Computed values

TlCu2TaS4 (space group Ama2) by r2SCAN → electrons' distance to the next band at their edge 0.51 eV, holes' least distance to the next band, among the states near their edge 0.02 eV, hole mass in the lightest direction 0.68 mₑ, hole mass in the heaviest direction 6.77 mₑ, distance from the holes' edge to the other spin's 0.00 eV, holes' distance to the next band at their edge 0.52 eV
MgSeO4 (space group Cmcm) by r2SCAN → electrons' distance to the next band at their edge 1.20 eV, holes' least distance to the next band, among the states near their edge 0.11 eV, hole mass in the lightest direction 1.10 mₑ, hole mass in the heaviest direction 11.54 mₑ, distance from the holes' edge to the other spin's 0.00 eV, holes' distance to the next band at their edge 0.65 eV
double perovskite Ba2InNbO6 by r2SCAN → electrons' distance to the next band at their edge 0.63 eV, holes' least distance to the next band, among the states near their edge 0.00 eV, hole mass in the lightest direction 2.14 mₑ, hole mass in the heaviest direction 2.14 mₑ, distance from the holes' edge to the other spin's 0.00 eV, holes' distance to the next band at their edge 0.00 eV
CuBe2GaS4 (space group I-42m) by r2SCAN → electrons' distance to the next band at their edge 0.15 eV, holes' least distance to the next band, among the states near their edge 0.00 eV, hole mass in the lightest direction 0.93 mₑ, hole mass in the heaviest direction 1.11 mₑ, distance from the holes' edge to the other spin's 0.00 eV, holes' distance to the next band at their edge 0.00 eV
spinel CdIn2O4 by r2SCAN+rVV10 → electrons' distance to the next band at their edge 4.29 eV, holes' least distance to the next band, among the states near their edge 0.00 eV, hole mass in the lightest direction 5.27 mₑ, hole mass in the heaviest direction 5.27 mₑ, distance from the holes' edge to the other spin's 0.00 eV, holes' distance to the next band at their edge 0.00 eV
Ga3SiCN3 (space group #6) by r2SCAN → electrons' distance to the next band at their edge 1.77 eV, holes' least distance to the next band, among the states near their edge 0.08 eV, hole mass in the lightest direction 0.39 mₑ, hole mass in the heaviest direction 2.24 mₑ, distance from the holes' edge to the other spin's 0.00 eV, holes' distance to the next band at their edge 0.16 eV
Zn3WN4 (space group Pmn21) by r2SCAN → electrons' distance to the next band at their edge 0.29 eV, holes' least distance to the next band, among the states near their edge 0.42 eV, hole mass in the lightest direction 1.29 mₑ, hole mass in the heaviest direction 1.76 mₑ, distance from the holes' edge to the other spin's 0.00 eV, holes' distance to the next band at their edge 0.52 eV
gahnite (ZnAl2O4) by r2SCAN+rVV10 → electrons' distance to the next band at their edge 3.48 eV, holes' least distance to the next band, among the states near their edge 0.00 eV, hole mass in the lightest direction 1.81 mₑ, hole mass in the heaviest direction 1.81 mₑ, distance from the holes' edge to the other spin's 0.00 eV, holes' distance to the next band at their edge 0.00 eV
Ga4SnSb2Se (space group #121) by r2SCAN+rVV10 → electrons' distance to the next band at their edge 0.96 eV, holes' least distance to the next band, among the states near their edge 0.03 eV, hole mass in the lightest direction 0.24 mₑ, hole mass in the heaviest direction 0.40 mₑ, distance from the holes' edge to the other spin's 0.00 eV, holes' distance to the next band at their edge 0.12 eV
HgAs2O6 (space group #162) by r2SCAN+rVV10 → electrons' distance to the next band at their edge 3.97 eV, holes' least distance to the next band, among the states near their edge 0.00 eV, hole mass in the lightest direction 0.73 mₑ, hole mass in the heaviest direction 1.30 mₑ, distance from the holes' edge to the other spin's 0.00 eV, holes' distance to the next band at their edge 0.00 eV
HP-Bi2O3 (space group #159) by r2SCAN → electrons' distance to the next band at their edge 0.41 eV, holes' least distance to the next band, among the states near their edge 0.00 eV, hole mass in the lightest direction 0.78 mₑ, hole mass in the heaviest direction 6.01 mₑ, distance from the holes' edge to the other spin's 0.00 eV, holes' distance to the next band at their edge 0.38 eV
Zn3SeS2 (space group #9) by r2SCAN → electrons' distance to the next band at their edge 1.14 eV, holes' least distance to the next band, among the states near their edge 0.00 eV, hole mass in the lightest direction 0.51 mₑ, hole mass in the heaviest direction 1.01 mₑ, distance from the holes' edge to the other spin's 0.00 eV, holes' distance to the next band at their edge 0.03 eV